hexagonal WMoN2 (space group P-6m2)
functional: PET-OMat-S (machine-learned potential)
energy measured from that of the P3m1 ordering with an unlike-pair fraction of 6%: -2.560 meV per atom